Calculated properties

Fe7Al (I4/mmm), +2.4% biaxial strain in the (001) plane by PBEsol -> lattice strain Δd/d_0 of the (001) planes -2.453 %